AM05 predicts that Ru3GaC (Pm-3m) has an E_form of 0.04 eV/atom.
r²SCAN gives Bi1 Pd1 Pt2 Te1 (P2_1/m) an E_form of -0.18 eV/atom.
LDA gives N2 O1 Zr2 (I4/mmm) (remark: doubtful: it includes the strain energy of another functional's geometry) an E_form of -2.44 eV/atom.
GGA-PBEsol gives Fe6 Ge1 In1 (P4/mmm) an E_form of 0.02 eV/atom.
r²SCAN predicts that As7 B1 Ga6 (R3m) has an E_form of -0.31 eV/atom.
GGA-PBEsol gives H8Mn3P2O12 (P21/c) (remark: not the ground state) an E_form of -1.54 eV/atom.
HSE06 gives Li3 Ti5 (P4/mmm) an E_form of 0.24 eV/atom.
GGA-PBEsol predicts that PtSbSe (Pmn21) has an E_form of -0.43 eV/atom.
RPA@r2SCAN gives N4 Nb1 Zr4 (I4/m) an E_form of -1.59 eV/atom.
r²SCAN gives Zr5O8 (R-3m) an E_form of -3.22 eV/atom.
LDA predicts that O8 Sr2 Ti3 (C2/m) (remark: doubtful: it includes the strain energy of another functional's geometry) has an E_form of -3.43 eV/atom.
r²SCAN gives Ag2 Al1 Sb1 Se4 (Cmme) an E_form of -0.35 eV/atom.
LDA predicts that Al1 O3 Sc1 (P6_3/mmc) has an E_form of -3.25 eV/atom.
RPA@r2SCAN predicts that MgInF5 (C2/c) has an E_form of -3.15 eV/atom.
r²SCAN gives Mn1 Te2 (R-3m) (remark: doubtful: it includes the strain energy of another functional's geometry) an E_form of -0.41 eV/atom. Experiment gives Mn1 Te2 (Pa-3) a formation enthalpy of -30 kcal/mol (298 K).
r²SCAN predicts that ordered K2Na0.25Li0.75As (Imm2) has an E_form of -0.54 eV/atom.
GGA-PBEsol predicts that YCu2GeP (I4mm) has an E_form of -0.62 eV/atom.
r²SCAN gives Ga2 In1 Rh8 Ti2 Zn3 (I4/mmm) an E_form of -0.74 eV/atom.
GGA-PBEsol gives Tl2CdSiS4 (I-42m) an E_form of -0.57 eV/atom.
SOGGA11 gives ordered In0.8Ga0.2P0.8Sb0.2 (R3m) an E_form of -0.12 eV/atom.
GGA-PBEsol gives Co1 La1 Pb2 (Cmcm) an E_form of -0.23 eV/atom.
r²SCAN predicts that Cr2 N1 Pt1 W1 (P4/mmm) has an E_form of -0.34 eV/atom.
GGA-PBEsol gives Cu1 Ge1 Mn2 O6 (R3) an E_form of -1.49 eV/atom.
WC gives Ni2 P2 Sr1 (I4/mmm) (remark: doubtful: it includes the strain energy of another functional's geometry) an E_form of -0.84 eV/atom.